First-principles data

SnSi2 in #139 by GGA-PBEsol -> V/N 19 A^3/atom
Ta2NbN3 in P3m1 by PET-OMat-S (machine-learned potential) (remark: without LO-TO splitting) -> maximum zone-center phonon frequency (no LO-TO splitting) 666 1/cm
Mo2NbGe6 in #21 by PET-OMat-S (machine-learned potential) -> bulk modulus 149 GPa
GeSi3O8 in C2, +1.6% biaxial strain in the (001) plane by HSE -> calculated minimum direct band gap 6.896 eV